Computed values

At the r²SCAN level, CuPd in #221 (under [100] uniaxial tensile stress) (remark: past the first instability in r2SCAN) shows an interatomic distance for the most elongated Cu–Cu neighbor pair under 7.5% tensile strain of 3.203 Å, an interatomic distance for the most elongated Cu–Cu neighbor pair under 8.8% tensile strain of 3.241 Å and an interatomic distance for the most elongated Cu–Cu neighbor pair under 10% tensile strain of 3.278 Å.
According to r²SCAN, an ordered alloy with Os substituting for 1 of 16 Cu atoms in Cu in #225 (neutral Cu15Os cell of space group Im-3m, uniaxial tension along [110], other stress components relaxed) (remark: run without spin, though a magnetic state lies lower at the highest stress) has an interatomic distance for the most elongated Cu–Cu neighbor pair under 7.5% tensile strain of 2.766 Å and an interatomic distance for the most elongated Cu–Cu neighbor pair under 10% tensile strain of 2.846 Å.